## LiBiS2 (space group P4/nmm, tetragonal)
HSE06 hybrid DFT results
computed smallest direct band-gap energy Eg,dir: 1.16 eV

## NaCoBeH6 (space group P3m1)
r2SCAN meta-GGA results
magnetization M: 0.0 μB/atom

## TiRuRhIn (space group P42/mmc, tetragonal)
r2SCAN meta-GGA results
density: 9.90 g/cc
atomisation energy per atom: 5.37 eV/atom
N(EF): 0.18 per eV per atom

## ThSbAs (space group I4/mmm)
DFT (PBEsol) results
bulk resistivity at room temperature: 13 uOhm cm

## BaMgAsH (space group P3m1)
r2SCAN meta-GGA results
density: 4.38 g/cc
energy above the convex hull of competing phases: -36 meV/atom
atomisation energy per atom: 3.23 eV/atom

## thallium indium diselenide (space group R-3m, rhombohedral)
r2SCAN meta-GGA results
high-frequency dielectric constant ε∞: 10.80
frequency of the lowest Γ-point optical mode: 40 cm⁻¹
maximum phonon frequency ω_max at Γ (with NAC): 200 cm⁻¹
⟨Z*⟩(In): 4.28 e
maximum principal refractive index n_max: 3.59

## Sc3NiC4 (space group Immm, orthorhombic)
r2SCAN meta-GGA results
maximum phonon frequency ω_max at the Gamma point (no NAC): 1042 cm⁻¹
lowest optic-mode frequency ω_opt,min: 199 cm⁻¹
phonon ω_rms: 461 cm⁻¹

## BaSn(BO3)2 (space group R-3)
r2SCAN+rVV10 results
remark: without LO-TO splitting
ω_max(Γ): 1244 cm⁻¹

## strontium hafnium sulfide (space group Pnma, orthorhombic), start: r²SCAN
G0W0 from r2SCAN results
G0W0-corrected r2SCAN minimum direct band gap: 1.84 eV
offset of the smallest direct gap above the band gap in G0W0 starting from r2SCAN: 0.00 eV

## CsRb2I6Br (space group C2/m, monoclinic)
r2SCAN+rVV10 results
density: 4.29 g/cc
energy above the convex hull of competing phases: 62 meV/atom
atomisation energy per atom: 2.34 eV/atom

## GaSiS (space group R-3m, rhombohedral)
a calculation of effective masses (r2SCAN on HSE06's structure, without spin-orbit coupling) results
direction-averaged hole mass: 0.48 m₀
electron effective mass for density of states calculations: 0.27 m₀
lightest principal electron mass: 0.21 m₀
heaviest principal electron mass: 0.49 m₀
vertical energy gap from the conduction band edge to the next band up: 1.03 eV
m*_DOS,h: 1.75 m₀

## NbPd2 (space group Immm, orthorhombic)
r2SCAN+rVV10, from the Fermi surface results
⟨ħω_p⟩: 6.08 eV

## K2TiNiH6 (space group P4/mmm, tetragonal)
r2SCAN+rVV10 results
energy width of the hyperbolic regime: 0.99 eV
chroma C*: 6
L*: 55
red–green coordinate a*: 2
CIE b*: 5
lowest of the three principal plasma energies: 0.93 eV

## YPd2Si2 (space group I4/mmm, tetragonal)
r2SCAN meta-GGA results
atomic volume: 17 A^3/atom

## kalsilite (KAlSiO4) (space group P63, hexagonal)
r2SCAN+rVV10 results
static εr: 6

## wurtzite CdS (space group P63mc)
optB86b-vdW results
computed bandgap energy: 1.1 eV
experiment: band gap = 2.45 eV (298 K)

## MgGa2Te4 (space group I-4, tetragonal)
r2SCAN+rVV10 results
lightest principal electron mass: 0.39 m₀
heaviest principal electron mass: 0.48 m₀
electron effective mass for density of states calculations: 0.50 m₀
vertical energy gap from the conduction band edge to the next band up: 0.03 eV
smallest vertical gap to the next band up among states near the conduction band edge: 0.01 eV
mh* along the lightest direction: 0.80 m₀

## perovskite-type rubidium niobate (space group Amm2, orthorhombic), start: r²SCAN
G0W0 from r2SCAN results
G0W0-corrected r2SCAN minimum direct band gap: 4.72 eV
offset of the smallest direct gap above the band gap in G0W0 starting from r2SCAN: 0.84 eV

## ilmenite-type cadmium metagermanate
r2SCAN, with polar phonons by Feynman's polaron results
large-polaron mass m_pol (electrons): 0.278 m₀

## BaTl6Bi (space group Fm-3m, cubic)
r2SCAN+rVV10, for the best-conducting or the mean polarisation results
first plasmon energy Ep (best-conducting or mean polarisation): 10.28 eV

## PbThTe (space group I4/mmm)
DFT (PBEsol) results
density: 10.62 g/cc
N(EF): 0.30 per eV per atom

## Ba2PdPt (space group Pmma, orthorhombic)
DFT (PBEsol) results
electrical resistivity due to phonon scattering at 300 K along the least resistive direction: 33.61 uOhm cm
maximum-to-minimum directional resistivity ratio: 1.50
phonon-limited electrical resistivity at 77 K from the Ziman formula: 9.44 uOhm cm
relative temperature coefficient of the electron-phonon resistivity, d(ln ρ)/dT, at 300 K: 0.34 % per K
Drude scattering time τ at 300 K: 31.9 fs
PBEsol plasma energy: 1.93 eV

## Ac2PtO2 (space group I4/mmm, tetragonal)
a calculation of effective masses (r2SCAN on HSE06's structure, without spin-orbit coupling) results
mh* along the lightest direction: 0.64 m₀
splitting between the top two valence bands at the VBM: 0.12 eV
smallest vertical gap to the next band up among states near the conduction band edge: 1.84 eV
smallest energy separation to the next band among states near the valence band maximum: 0.08 eV
r2SCAN mean effective mass m* of the heavier carrier type: 0.95 m₀

## TbFeC2 (space group Amm2, orthorhombic)
r2SCAN meta-GGA results
elastic shear modulus: 95.8 GPa
elastic modulus: 239 GPa